Simulation summary

| crystal | symmetry | theory | plasma frequency of the conduction electrons [eV] |
|---|---|---|---|
| Cu3Sn intermetallic | P63/mmc, hexagonal | r2SCAN, from the optical spectrum | 7.37 |